First-principles data

crystal & symmetry & system & method & result \\
\hline
HgB$_{2}$C$_{8}$N$_{8}$ & P$\bar{3}$m1 & biaxially strained by -3% in the (0001) plane & HSE06+D3 & calculated direct band gap 6.385 eV; E(ε) − E(0) 4.329 meV/atom; average of the two in-plane principal stresses (tension taken as positive) -1.234 GPa \\
MgCd2Hg2Te5 & Imm2 & - & DFT-r2SCAN & calculated direct band gap 0.658 eV \\